DFT results

At the DFT (PBEsol) level, the band of the symmetric N-C stretch of CH3 bonded to N (one mode per cell) at the reacting site after the step O-H* + O-Hf(C5H5)(NMe2)2* → (O)2Hf(C5H5)(NMe2)* + HNMe2 (earlier: HfCp(NMe2)3 binds at O-H and loses NMe2 as HNMe2) on a-SiO2 surface at a coverage of 4.1 OH/nm² (cell area 1.5 nm²) (remark: not checked against measurements; one small patch, and a learned potential made the glass; the product may have lower forms; rough, from few k-points) shows an in-plane IR intensity per cell (x + y) of 96 km/mol.